Calculated properties

crystal & symmetry & system & functional & remark & result \\
\hline
AlLiGe & No. 216 & aluminum vacancy defect, in the growth regime where the defect forms most readily & r2SCAN with HSE06 band edges & further charges may be stable & formation energy at the VBM for charge state +1 2.68 eV; formation energy at the VBM for charge state -1 2.43 eV; formation energy at the VBM for charge state -2 2.64 eV; formation energy at the VBM for charge state -3 3.06 eV \\
Ag2CdSiSe4 & I-42m & F on Se's site, in the growth that favours it most & r2SCAN+rVV10 with HSE06 band edges & - & formation energy at the VBM for charge state +1 0.63 eV; formation energy at the VBM for charge state 0 2.01 eV; formation energy at the VBM for charge state -1 3.50 eV \\
Hg2GeO4 & Fddd & O vacancy, in equilibrium with the phases into which the crystal would decompose & r2SCAN+rVV10 with HSE06 band edges & further charges may be stable & formation energy at the VBM for charge state +2 -1.47 eV; formation energy at the VBM for charge state +1 0.31 eV; formation energy at the VBM for charge state 0 1.52 eV \\
BaAsSe3 & P21/c & P on Se's site, site 4e at 0.36 0.5 0.27, in the growth that favours it most & r2SCAN+rVV10 with HSE06 band edges & - & formation energy at the VBM for charge state +1 1.97 eV; formation energy at the VBM for charge state 0 2.33 eV; formation energy at the VBM for charge state -1 3.56 eV \\
MgZnTe2 & I-42d & Mg vacancy, in the growth that favours it most & r2SCAN+rVV10 with HSE06 band edges & further charges may be stable & formation energy at the VBM for charge state +2 1.50 eV; formation energy at the VBM for charge state 0 2.16 eV; formation energy at the VBM for charge state -1 2.48 eV; formation energy at the VBM for charge state -2 3.61 eV \\
AgSnO₅As & No. 15 & hydrogen interstitial defect, reservoirs: phases into which the host would decompose & r2SCAN with HSE06 band edges & - & formation energy at the VBM for charge state +1 -0.66 eV; formation energy at the VBM for charge state 0 1.59 eV \\
α-sodium antimony disulfide & - & antimony-on-sulfur antisite, in the growth regime where the defect forms most readily & r2SCAN with HSE06 band edges & - & formation energy at the VBM for charge state +3 1.23 eV; formation energy at the VBM for charge state +2 1.59 eV; formation energy at the VBM for charge state 0 1.92 eV; formation energy at the VBM for charge state -1 2.19 eV \\
rutile titanium dioxide & No. 136 & titanium vacancy defect, in the growth regime where the defect forms most readily & r2SCAN with HSE06 band edges & - & formation energy at the VBM for charge state +2 4.81 eV; formation energy at the VBM for charge state +1 5.01 eV; formation energy at the VBM for charge state 0 6.13 eV; formation energy at the VBM for charge state -1 7.19 eV; formation energy at the VBM for charge state -2 8.63 eV; formation energy at the VBM for charge state -4 9.69 eV \\